Computed values

Calculations on a (001) slab of CaNi4Sn6 (space group I-42m) (d_slab = 4.7 Å) with PET-OMat-S (machine-learned potential) yield an E_surf of 0.73 J/m².
Calculations on the (100) surface of Ni2CuIn (space group I-4m2) (5.6 Å film) with LDA (remark: doubtful: it includes the strain energy of another functional's geometry) yield an E_surf of 1.96 J/m².
With PET-OMat-S (machine-learned potential), we obtain for a (11-20) slab of TiCuAl (space group P-6m2) (d_slab = 10.5 Å) an E_surf of 1.73 J/m².
With PBEsol, we obtain for the (100) surface of NaAg2AsO4 (space group I-42m) (4.9 Å film) an E_surf of 0.53 J/m².
Calculations on the (100) surface of CaZrP (space group P4/nmm) (10.3 Å film) with LDA (remark: doubtful: it includes the strain energy of another functional's geometry) yield an E_surf of 1.42 J/m².
Calculations on a (11-20) slab of RhCoCu2Al6 (space group P3m1) (d_slab = 6.1 Å) with r2SCAN yield an E_surf of 1.64 J/m².
Calculations on a (11-20) slab of In4P2AsSb (space group P3m1) (d_slab = 8.6 Å) with PET-OMat-S+D3(BJ) (machine-learned potential) yield an E_surf of 0.56 J/m².
Calculations on the (010) surface of La2ZnRhO6 (space group P21/c) (8.5 Å film) with PET-OMat-S (machine-learned potential) yield an E_surf of 1.07 J/m².
With LDA, we obtain for a (100) slab of NiAl2 (space group C2/m) (d_slab = 12.8 Å) (remark: doubtful: it includes the strain energy of another functional's geometry) an E_surf of 1.39 J/m².
Calculations on the (101) surface of PtIn2 (space group I4/mcm) (10.6 Å film) with AM05 (remark: doubtful: it includes the strain energy of another functional's geometry) yield an E_surf of 0.96 J/m².
With MACE-MPA-0 (machine-learned potential), we obtain for a (010) slab of La3RuSn (space group P21/m) (d_slab = 7.2 Å) an E_surf of 0.86 J/m².
Calculations on a (11-20) slab of Ta4GaAlC2 (space group P-6m2) (d_slab = 4.6 Å) with r2SCAN yield an E_surf of 2.73 J/m².
Calculations on a (001) slab of BaPt4Si4 (space group I4/m) (d_slab = 4.6 Å) with r2SCAN+SOC (remark: doubtful: it includes the strain energy of another functional's geometry) yield an E_surf of 1.09 J/m².
With r2SCAN, we obtain for a (11-20) slab of InGa4P5 (space group R3m) (d_slab = 5.9 Å) an E_surf of 0.88 J/m².
With HSE06, we obtain for the (110) surface of TaPt (space group P4/nmm) (14.2 Å film) (remark: doubtful: it includes the strain energy of another functional's geometry) an E_surf of 2.25 J/m².
Calculations on a (010) slab of CaPdCd (space group Pnma) (d_slab = 8.6 Å) with r2SCAN yield an E_surf of 0.93 J/m².
Calculations on a (11-20) slab of Cs3RbNa2As2 (space group P3m1) (d_slab = 10.8 Å) with WC (remark: doubtful: it includes the strain energy of another functional's geometry) yield an E_surf of 0.34 J/m².
Calculations on a (100) slab of TaW5 (space group C2/m) (d_slab = 14.3 Å) with PET-MAD-S 1.6 (machine-learned potential) yield an E_surf of 4.15 J/m².
Calculations on a (110) slab of YScAuAg (space group P4mm) (d_slab = 9.7 Å) with PET-OMAD-S (machine-learned potential) yield an E_surf of 1.02 J/m².
With HISS, we obtain for a (10-10) slab of MgCN2 (space group R-3m) (d_slab = 5.6 Å) (remark: doubtful: it includes the strain energy of another functional's geometry) an E_surf of 1.15 J/m².
Calculations on a (100) slab of IrSiTe (space group P21/c) (d_slab = 5.8 Å) with r2SCAN yield an E_surf of 0.82 J/m².
With TM, we obtain for a (100) slab of ZrTiCu (space group P4/nmm) (d_slab = 7.6 Å) (remark: doubtful: it includes the strain energy of another functional's geometry) an E_surf of 2.39 J/m².
With LDA, we obtain for a (110) slab of Mg5Ga4Al4 (space group I4/m) (d_slab = 7.7 Å) (remark: doubtful: it includes the strain energy of another functional's geometry) an E_surf of 0.96 J/m².
With PET-OMat-S (machine-learned potential), we obtain for a (100) slab of Zr2Co2Sn (space group Cmmm) (d_slab = 7.8 Å) an E_surf of 1.58 J/m².